Q: What does LDA on r²SCAN+rVV10 geometries give for a free-standing (101) film of 5 cation layers cut from tetragonal (P42/nmc) HfO2 (indexed on a 3.6 × 3.6 × 5.2 Å cell, bare) (remark: not checked against measurements)?
A: The energy of the uncleaved crystal above the bulk monoclinic phase (space group P21/c) is 114.6 meV per cation.

Q: What does PBEsol on r²SCAN+rVV10 geometries give for a free-standing (111) film of 5 cation layers cut from polar orthorhombic (Pca21) ZrO2 (polar axis c, with 3 H2O taken up on each face per 46 Å² cell) (remark: not checked against measurements)?
A: The energy of the uncleaved crystal above the bulk monoclinic phase (space group P21/c) is 52.3 meV per cation.